First-principles data

NaCeBe2H8 (sodium cerium beryllium hydride) [R-3, rhombohedral] by DFT (r2SCAN) → mean Bader basin volume (Na) 9.6 Å³, mean Bader basin volume (Ce) 19.1 Å³, mean Bader basin volume (Be) 2.1 Å³, mean Bader basin volume (H) 10.6 Å³
RbCmPo2 [R-3m] by r²SCAN+rVV10 → mean Bader basin volume (Rb) 30.4 Å³, mean Bader basin volume (Cm) 23.6 Å³, mean Bader basin volume (Po) 54.1 Å³
intermetallic CaAu9Bi2 [P6_3/mmc, hexagonal] by DFT (r2SCAN) → mean Bader basin volume (Ca) 14.9 Å³, mean Bader basin volume (Au) 21.0 Å³, mean Bader basin volume (Bi) 25.1 Å³
intermetallic LaAg2Al4 [Cmmm, orthorhombic] by DFT (r2SCAN) → mean Bader basin volume (La) 23.7 Å³, mean Bader basin volume (Ag) 27.1 Å³, mean Bader basin volume (Al) 15.6 Å³
intermetallic Y2Pd9Cu [P4/mmm, tetragonal] by DFT (r2SCAN) → mean Bader basin volume (Y) 13.0 Å³, mean Bader basin volume (Pd) 17.4 Å³, mean Bader basin volume (Cu) 11.7 Å³
Y3RhIr2Zn2In [Amm2] by DFT (r2SCAN) → mean Bader basin volume (Y) 14.9 Å³, mean Bader basin volume (Rh) 22.7 Å³, mean Bader basin volume (Ir) 28.2 Å³, mean Bader basin volume (Zn) 16.3 Å³, mean Bader basin volume (In) 20.4 Å³
La6AsP5 [C2/m, monoclinic] by r²SCAN+rVV10 → mean Bader basin volume (La) 22.5 Å³, mean Bader basin volume (As) 34.8 Å³, mean Bader basin volume (P) 33.2 Å³
intermetallic LaCoSn2Bi [P4/mmm, tetragonal] by r²SCAN+rVV10 → mean Bader basin volume (La) 22.4 Å³, mean Bader basin volume (Co) 14.5 Å³, mean Bader basin volume (Sn) 25.7 Å³, mean Bader basin volume (Bi) 37.4 Å³